| crystal | symmetry | functional | G_Hill [GPa] | VRH-averaged elastic modulus E [GPa] | C11 [GPa] | C12 [GPa] | C13 [GPa] | C33 [GPa] |
|---|---|---|---|---|---|---|---|---|
| Co2Pd3Ni | P3m1 | PET-OMat-S (machine-learned potential) | 57.47 | 155.6 | 273.0 | 146.9 | 116.9 | 287.4 |